Simulation summary

crystal	symmetry	system	theory	nearest-neighbour Pb–C distance, charge state +1 [Å]	Pb displacement from the ideal lattice site, charge state +1 [Å]
C	Fd-3m	Pb on C's site	HSE06	1.91	0.02